[hybrid DFT (HSE06)] diamond cubic Si [Fd-3m], B on Si's site next to interstitial Fe, in its lowest form at each charge: transition level above valence band (+1/0) = 0.08 eV, pressure coefficient of the transition level's height above the valence band (+1/0) = -16 meV/GPa, pressure coefficient of the transition level's depth below the conduction band (+1/0) = -2 meV/GPa